Computed values

- Ru2AuAl3, (110) film, about 11 Å thick (on the ordered crystal's own axes), with Ga for the outermost Al: DFT-HSE06 calculated band-gap energy 0.00 eV
- (0001)-oriented Ir surface [P6₃/mmc], 6.6 Å film: DFT-PBEsol average DOS within approximately ±0.2 eV of the Fermi level 1.556 states/eV per atom